Calculated properties

amorphous InGaZnO4, Ga atom (bonded to 4 O; 3.87 Å from the defect) at interstitial H (charge -1; as H on metal; nearest metals Zn at 1.7 Å, In at 1.9 Å, Zn at 2.7 Å, In at 2.9 Å and Ga at 3.3 Å)
functional: LAK on r2SCAN geometries
remark: such values missed their lab check; a learned potential made the glass; usually not the lowest form at this charge; includes a lasting rearrangement of the glass
C_Q (e²qQ/h) of ⁷¹Ga: 20.8 MHz